DFT results

Within r2SCAN+U, CaFe3Ti4O12 in R3 (remark: the magnetic order is undecided) is found to have a net moment of 0.60 μB per atom.
FeRh15O24 in R3 was studied in r2SCAN+U, where its net moment equals 0.00 μB per atom.
CoBe4Si in F-43m was studied in DFT (r2SCAN), where its net moment equals 0.00 μB per atom.
BeAl2Se4 in Fd-3m was studied in DFT (r2SCAN), where its net moment equals 0.00 μB per atom.
Within DFT (r2SCAN), Cs2NaAcF6 in Fm-3m is found to have a net moment of 0.00 μB per atom.
Na2WO3(TeO3) in P2_13 was studied in hybrid DFT (HSE06), where its net moment equals 0.00 μB per atom.
K4ZnBi2 in R-3m was studied in HSE06+D3, where its net moment equals 0.00 μB per atom.
Within DFT (r2SCAN), NaPd3Hg4Tl in P6/mmm is found to have a net moment of 0.00 μB per atom.